r2SCAN+rVV10 gives RaCaMgAs2 [Cmc21] a net moment of 0.00 μB per atom.

HSE06 predicts that Li2ZrTeO6 [R3] has a net moment of 0.00 μB per atom.

r²SCAN predicts that La3 Mg7 Tl4 [Immm, #71] has a net moment of 0.00 μB per atom.

r2SCAN+rVV10 predicts that Pb3 Sn1 Te4 [R3̄m, #166] has a net moment of 0.00 μB per atom.

r²SCAN predicts that Cu1 Li3 Ni4 [Pmna, #53] has a net moment of 0.15 μB per atom.

PBEsol gives Sc7In3 [Immm] (remark: the magnetic order is undecided) a net moment of 0.23 μB per atom.

r2SCAN+rVV10 predicts that Al1 C1 Dy1 O1 [R3̄m, #166] (remark: 4f moments left out) has a net moment of 0.00 μB per atom.

r²SCAN gives Mo1 V6 [R3̄, #148] a net moment of 0.00 μB per atom.

r²SCAN predicts that Cu9 Ga2 La1 [I4₁/amd, #141] has a net moment of 0.00 μB per atom.

r²SCAN predicts that I4 K1 La1 [P2/c, #13] has a net moment of 0.00 μB per atom.

r²SCAN predicts that Li1 O3 Ru1 [R3c, #161] has a net moment of 0.00 μB per atom.

r²SCAN gives Hg1 P1 [Pa3̄, #205] a net moment of 0.00 μB per atom.

r²SCAN predicts that Rh1 Si1 Ti1 [Pnma, #62] has a net moment of 0.00 μB per atom.

LDA predicts that NiAs-type titanium monoantimonide has a net moment of 0.00 μB per atom.

r²SCAN gives sodium metaborate [R3̄c, #167] a net moment of 0.00 μB per atom.

HSEsol predicts that K1 Na2 P1 [Pmmn, #59] has a net moment of 0.00 μB per atom.